Computed values

Co_2 on TiN(111) capped by a full O layer in the would-be N positions, one third of it H-covered, lowest flat-lying form; r2SCAN+rVV10 (remark: an idealized termination); shortest Co-Co distance in the cluster 2.12 Å; distance to the nearest surface O atom 1.88 Å; Q_Bader of the cluster 0.66 e; ms of the cluster (Hirshfeld, net) 4.8 μB; cluster–support adhesion energy, E_adh (gas-phase cluster fixed in the adsorbed geometry as reference, positive for binding) 2.30 eV
2-atom Co nanocluster on Mo(110) with O occupying threefold hollows in a (2×1) superstructure at 50% of a monolayer, lowest form found, including any reaction with the surface; r2SCAN+rVV10 (remark: it reacts with the surface, and a lower structure may well be missing); shortest Co-Co distance in the cluster 2.54 Å; distance to the nearest surface O atom 2.12 Å; Q_Bader of the cluster 0.30 e; ms of the cluster (Hirshfeld, net) 4.1 μB; cluster–support adhesion energy, E_adh (gas-phase cluster fixed in the adsorbed geometry as reference, positive for binding) 5.51 eV
Co_3 supported on β-Si3N4 (10-10) with 4.5 NH2 per nm² and 4.5 NH per nm², lowest flat-lying form; r2SCAN+rVV10 (remark: may include a change of the surface itself; an atom lies within the surface; the flat form isn't level); shortest Co-Co distance in the cluster 2.26 Å; distance to the nearest surface N atom 2.01 Å; Q_Bader of the cluster 0.33 e; ms of the cluster (Hirshfeld, net) 5.1 μB; cluster–support adhesion energy, E_adh (gas-phase cluster fixed in the adsorbed geometry as reference, positive for binding) 2.93 eV